Computed values

We ran r2SCAN+rVV10//rev-vdW-DF2 on the surface reaction AlFI_ads → AlI_ads + F_ads on RhAl(110), Al/Rh termination (remark: this method puts whole depositions too far uphill; a pose with a barely broken bond is lower) and found that its ΔE_rxn (species adsorbed separately) is 0.81 eV.
When a Zn atom (bonded to 4 O; 2.46 Å from the defect) at interstitial H (charge -1; as a hydroxyl; nearest metals Zn at 2.4 Å, Zn at 2.5 Å, In at 2.6 Å, In at 2.6 Å and In at 2.7 Å) in amorphous In-Ga-Zn oxide (In:Ga:Zn = 2:1:3) is calculated with r²SCAN (remark: such values missed their lab check; a learned potential made the glass; metals trap two of the electrons, and in HSE06 such forms are almost never as stable as charge +1; includes a lasting rearrangement of the glass; the sign means little, as η is near 1), the ⁶⁷Zn quadrupolar coupling constant C_Q is 16.4 MHz and the EFG asymmetry parameter η is 0.95.
We ran r2SCAN + harmonic transition-state theory on an O vacancy near the interface of amorphous HfO2 on amorphous InGaZn4O7 (2.0 Å into the amorphous InGaZn4O7 from interface 2, total charge +2, reaction: H in the O vacancy + H on a nearby anion → the vacancy + H2) (remark: one path at one site in one model; the H2 is bound to the site; only H's modes are counted; no tunnelling; not checked against measurements) and found that its forward H/D kinetic isotope effect at 125 °C is 3.0, its forward H/D kinetic isotope effect at 400 °C is 2.0, its H/D KIE for the reverse step at 125 °C is 1.9 and its H/D KIE for the reverse step at 400 °C is 1.7.
When the (Cl_{S}–H_{i}) defect complex in 2H-molybdenum disulfide (2H polytype, at the measured lattice, charge 0, atom: Mo with 1 H at 1.62 Å and 5 S at 2.38 to 2.39 Å, 1.6 Å from the defect) is calculated with r2SCAN ΔSCF (remark: such values missed their lab check, which had only other elements), the Mo 3d core-level shift (CLS) referenced to the ideal bulk crystal is -0.63 eV, the Mo 3d BE shift due to initial-state effects, relative to the perfect lattice is -0.70 eV and the final-state contribution to the Mo 3d core-level shift relative to the perfect crystal is 0.07 eV.